Simulation summary

We ran r²SCAN+rVV10 on SnPuNa2Te4 [P2/m] and found that its average Bader charge of Na is 0.85 e, its average Bader charge of Pu is 1.60 e, its average Bader charge of Sn is 0.83 e and its average Bader charge of Te is -1.03 e.